Task: estimate the harmonic free energies on rev-vdW-DF2 result for the NH3 adlayer on the Al-terminated Ni2Al3(10-11) surface (cell cross-section 1.21 nm^2) (remark: not checked against measurements; rough, and ignores reactions).
Answer: equilibrium coverage (200 °C, under 10 Pa of NH3) 0.0 per nm², equilibrium coverage (300 °C, under 10 Pa of NH3) 0.0 per nm² and equilibrium coverage (400 °C, under 10 Pa of NH3) 0.0 per nm²